First-principles data

Crystal  Symmetry  System  Method  Density [g/cm³]  Mean distance to the nearest neighbour [Å]
SrFe$_{2}$P$_{4}$O$_{14}$  P$\bar{1}$  spins alternating (001) planes  GGA-PBE  3.365  1.625